[optB88-vdW] Al2PAs (No. 166), substitutional antimony impurity at the arsenic site, 5.56% Sb-doped: density of states within about 0.4 eV of the Fermi energy = 0.304 states/eV per atom
[MACE-MPA-0 (machine-learned potential)] Y5La3O12 (No. 6): heat of formation = -3.5 eV atom⁻¹
[PBEsol] HgAg2GeTe4 (No. 82), substitutional thallium impurity at the mercury site, 1-in-4 replacement: substitutional energy = 0.4 eV
[HSE06] chalcopyrite AlAgSe2, substitutional phosphorus impurity at the selenium site, 1-in-16 replacement: substitutional energy = 1.9 eV
[HSE06] Sr3BiO6 (R-3), Sb substituting for Bi (site 2 of 2), 1 in 4: density of states within about 0.4 eV of the Fermi energy = 0.712 states/eV per atom
[r2SCAN] Mo3Cr (Pm-3n), neutral Mo vacancy, 32-atom cell: density of states within about 0.4 eV of the Fermi energy = 0.752 states/eV per atom
[HSE06] Ti2N2S (No. 36), (010) surface plane, slab thickness = 5.9 Å: ionisation energy = 6.0 eV
[HSE06] ZnAg2Mg5 (No. 55): density of states within about 0.4 eV of the Fermi energy = 0.253 states/eV per atom
[PBEsol] Pb2AsI (R3m), P substituting for As, 1 in 7: density of states within about 0.4 eV of the Fermi energy = 0.114 states/eV per atom
[r2SCAN] CdZnTe2 (P3m1), V substituting for Zn, 1 in 9 (remark: doubtful: the run may have ended in a false, metastable or unconverged electronic or spin state): substitutional energy = 0.9 eV
[r2SCAN] MgYNiCu (F-43m), In substituting for Mg, 1 in 8: density of states within about 0.4 eV of the Fermi energy = 0.645 states/eV per atom
[DSH] Na2TiTeO6 (R3), neutral Ti vacancy, 40-atom cell (remark: doubtful): computed largest Eg near the Fermi energy = 2.089 eV